Computed values

Q: What does r²SCAN give for K2NaBi (P63/mmc)?
A: The conduction-band effective mass is 0.09 m_e.

Q: What does HSE give for BeMn2O3 (Imm2, orthorhombic) (remark: not the ground state)?
A: The conduction-band effective mass is 0.34 m_e.

Task: estimate the GGA-PBEsol result for CsNaZn2Sb2 (P-3m1).
Answer: conduction-band effective mass 0.06 m_e

Q: What does v2-sregTM give for RbAg2CuS2 (I4/mmm, tetragonal)?
A: The conduction-band effective mass is 0.23 m_e.

Q: What does rVV10 give for Hf2ZrS5Se (Cm, monoclinic) (remark: doubtful)?
A: The conduction-band effective mass is 0.64 m_e.

Q: What does LMBJ give for Cu2MgGeTe4 (I-42m, tetragonal)?
A: The conduction-band effective mass is 0.35 m_e.

Q: What does r2SCAN+rVV10 give for ordered Cd0.8Zn0.2Se0.4Te0.6 (Imm2, orthorhombic)?
A: The conduction-band effective mass is 0.09 m_e.

Q: What does GLLB-SC give for MgCdHgTe3 (P3m1, trigonal)?
A: The conduction-band effective mass is 0.07 m_e.